| crystal | space group | method | result |
|---|---|---|---|
| C3H8MnN2O6 | Pna21, orthorhombic | r2SCAN+U+rVV10 | me* 6.90 m₀ |
| SrMg2Ti2O7 | Imm2, orthorhombic | DFT (r2SCAN) | energy above the hull (EAH) 39 meV/atom; crystal binding energy relative to isolated atoms 6.12 eV per atom; crystallographic density Dx 4.29 g/cm^3 |
| ReO3-type scandium trifluoride | - | DFT (r2SCAN) | electron DOS mass mde 7.5 m₀; conduction-band effective DOS at room temperature 5.1e+20 cm^-3; energy difference between the first and second conduction bands 0.00 eV; hole effective mass 4.1 m₀; density of states effective mass of holes 17 m₀; Nv at room temperature 1.8e+21 cm^-3 |
| HgC10N2H8Br2 | Cmmm, orthorhombic | r2SCAN+rVV10 | C 2p orbital occupancy per atom 2.7; centroid of the occupied C 2p PDOS (E_VBM = 0) -5.34 eV; Br 4p orbital occupancy per atom 5.7; centroid of the occupied Br 4p PDOS (E_VBM = 0) -1.17 eV |